Task: estimate the r2SCAN+rVV10 result for HfI4 adsorbed on amorphous Si3N4, surface groups: 4.3 NH2/nm² + 4.3 NH/nm² (1.16 nm² supercell) (remark: not checked against measurements; includes a surface proton's move; one patch of a glass that a learned potential made; the slab has a lower form).
Answer: adsorption energy for molecular (undissociated) adsorption, negative if favourable -2.29 eV

Task: estimate the ωB97M-V//r2SCAN+rVV10 result for methanethiol adsorbed on amorphous HfO2 with 6.7 OH per nm² (1.19 nm² cell) (remark: not checked against measurements; one patch of a glass that a learned potential made).
Answer: adsorption energy for molecular (undissociated) adsorption, negative if favourable -0.89 eV

Task: estimate the r2SCAN+rVV10 result for MoCl5 adsorbed on a full inhibitor layer of (dimethylamino)trimethylsilane (bound by SiMe3(NMe2) → SiC5H14N* + ½ H2; 2.0 per nm²), less one molecule per cell, on clean (110) facet of Mo (1.54 nm² supercell) (remark: not checked against measurements).
Answer: adsorption energy for molecular (undissociated) adsorption, negative if favourable -7.35 eV

Q: What does rev-vdW-DF2//r2SCAN+rVV10 give for HfCl4 adsorbed on a full inhibitor layer of iodoethane (bound by EtI → C2H5* + I*; 2.7 per nm²), less one molecule per cell, on clean (111) facet of Cu (1.48 nm² supercell) (remark: not checked against measurements)?
A: The adsorption energy for molecular (undissociated) adsorption, negative if favourable is -0.95 eV.

Q: What does optB88-vdW//r2SCAN+rVV10 give for tris(dimethylamino)silane adsorbed on a full inhibitor layer of aniline (bound by aniline → C6H6N* + ½ H2; 1.9 per nm²), less one molecule per cell, on clean (0001) facet of Ru (1.57 nm² supercell) (remark: not checked against measurements)?
A: The adsorption energy for molecular (undissociated) adsorption, negative if favourable is -1.29 eV.

Q: What does r2SCAN+rVV10 give for BCl3 adsorbed on a-SiO2 with a surface OH coverage of 4.1 per nm² (1.45 nm² supercell) (remark: not checked against measurements; one patch of a glass that a learned potential made; the slab has a lower form)?
A: The adsorption energy for molecular (undissociated) adsorption, negative if favourable is -0.84 eV.

Task: estimate the ωB97M-V//r2SCAN+rVV10 result for HfCl4 adsorbed on a full inhibitor layer of ethanol (bound by EtOH + OH* → C2H5O* + H2O; 5.4 per nm²) on a-Al2O3 with a surface OH coverage of 7.2 per nm² (1.11 nm² supercell) (remark: not checked against measurements; one patch of a glass that a learned potential made; the slab has a lower form).
Answer: adsorption energy for molecular (undissociated) adsorption, negative if favourable -1.18 eV

Q: What does rev-vdW-DF2//r2SCAN+rVV10 give for (cyclopentadienyl)tris(dimethylamido)hafnium adsorbed on a full inhibitor layer of ethanol (bound by EtOH → C2H5O* + ½ H2; 6.7 per nm²), less one molecule per cell, on clean (110) facet of W (1.48 nm² supercell) (remark: not checked against measurements; its electronic state is in doubt; the reference layer relaxed to a lower form)?
A: The adsorption energy for molecular (undissociated) adsorption, negative if favourable is -0.69 eV.